Computed values

When the bond-breaking step IrCl3* → IrCl2* + Cl* on silicon-precovered iridium (111), 7.8 Si nm⁻² (1.03 nm² of surface per periodic cell) is calculated with harmonic transition-state theory on r2SCAN+rVV10//rev-vdW-DF2 (remark: the same calculation in rev-vdW-DF2 missed its lab check on clean surfaces' barriers; the surface itself rearranges; a pose with a barely broken bond is lower; an adsorbed state may be short-lived; it may split as it lands; may be too fast, as any rise to the separated fragments isn't counted), the lg(k_fwd/s⁻¹) at 200 °C is 11.7, the lg(k_fwd/s⁻¹) at 300 °C is 11.9 and the lg(k_fwd/s⁻¹) at 400 °C is 12.0.

When cyclo[C(CH3)(O)CHCHCHCH]_ads → cyclo[C(CH3)(O)CHCCHCH]_ads + H_ads at the rhodium (100) surface is calculated with harmonic transition-state theory on RPBE//rev-vdW-DF2, the lg(k_fwd/s⁻¹) at 200 °C is 4.1, the lg(k_fwd/s⁻¹) at 300 °C is 5.7, the lg(k_fwd/s⁻¹) at 400 °C is 6.9 and the base-10 logarithm of the per-site reverse rate constant in s⁻¹ at 300 °C and unit coverages is 9.2.

We ran harmonic transition-state theory on r2SCAN+rVV10//rev-vdW-DF2 on the reaction Ru(acac)3* → Ru(CH3C(O)CHC(CH2)O)(acac)2* + H* on Ru(10-15) precovered with 4.1 CH3 per nm² (1.69 nm² cell, acac: acetylacetonate) (remark: the same calculation in rev-vdW-DF2 missed its lab check on clean surfaces' barriers; may be too fast, as any rise to the separated fragments isn't counted) and found that its lg(k_fwd/s⁻¹) at 200 °C is 4.7, its lg(k_fwd/s⁻¹) at 300 °C is 6.0 and its lg(k_fwd/s⁻¹) at 400 °C is 6.9.

We ran harmonic transition-state theory on RPBE//rev-vdW-DF2 on the reaction MoO2Cl2* → MoO2Cl* + Cl* on Mo(321) precovered with 5.4 Si per nm² (1.11 nm² cell) (remark: it may split as it lands; the barrier may be too high, as the path starts above the reactants' lowest state; may be too fast, as any rise to the separated fragments isn't counted) and found that its lg(k_fwd/s⁻¹) at 200 °C is 8.4, its lg(k_fwd/s⁻¹) at 300 °C is 9.3 and its lg(k_fwd/s⁻¹) at 400 °C is 9.9.

When the reaction Al(N(CH3)2)F* → AlF* + N(CH3)2* on Al/Ru-terminated RuAl(110) is calculated with harmonic transition-state theory on rev-vdW-DF2 (remark: this method missed its lab check on barriers), the lg(k_fwd/s⁻¹) at 200 °C is 7.8, the lg(k_fwd/s⁻¹) at 300 °C is 8.6, the lg(k_fwd/s⁻¹) at 400 °C is 9.1 and the base-10 logarithm of the per-site reverse rate constant in s⁻¹ at 300 °C and unit coverages is 10.4.